| Formula | Space group | Case | Method | Remark | Result |
|---|---|---|---|---|---|
| BiRu2AlO6 | R3 | point defect V_Al^0, 40-site supercell | HSE | - | density of states within about 0.4 eV of the Fermi level 0.062 states/eV per atom; spin polarisation near the Fermi level -98.05 %; net spin moment of the cell 11 μB; largest spin moment on one atom 1.277 μB |
| Cu2InAlS4 | I-42m | point defect Zn_Cu, 1/8 substitution | HSE | doubtful: it includes the strain energy of another functional's geometry | substitution energy 0.80 eV |
| NaSrRhF6 | P312 | - | SevenNet-l3i5 (machine-learned potential) | - | elastic constant C44 31.52 GPa; Poisson's ratio (Hill average) 0.324 |
| La3CoGa3Ge2 | P31m | neutral Ga-on-La antisite, 27-atom cell, from the pure elements | PET-OMat-S (machine-learned potential) | - | defect formation energy 2.28 eV |